NiCo2Te6 in No. 162; r2SCAN+rVV10; plasma frequency 4.38 eV; rms Fermi velocity 6.64 ×10⁵ m/s; resistivity times mean free path 18.1 ×10⁻¹⁶ Ω m²; lowest plasma frequency 3.32 eV; highest plasma frequency 4.82 eV; resistivity times mean free path along best axis 14.9 ×10⁻¹⁶ Ω m²
Y2Ni3CuAs4 in No. 115; r2SCAN; volume 16.2 Å³/atom
Ca2Ir3CuSn4 in No. 115; r2SCAN; unscreened plasma energy of free electrons 4.03 eV; least unscreened plasma energy over polarisations 2.94 eV; lowest plasmon 14.68 eV; plasmonic quality −ε1/ε2 at 633 nm 0.72; sunlight absorbed by an opaque piece 36 %; daylight through a 10 nm film 40 %
Li2MgTeSe4 in No. 74; r2SCAN; electrons per atom (filled shells, Te 5s) 2.0; band centre from the valence band top (filled shells, Te 5s) -11.57 eV; electrons per atom (filled shells, Te 5p) 3.1; electrons per atom (filled shells, Se 4p) 4.9; band centre from the valence band top (filled shells, Se 4p) -2.29 eV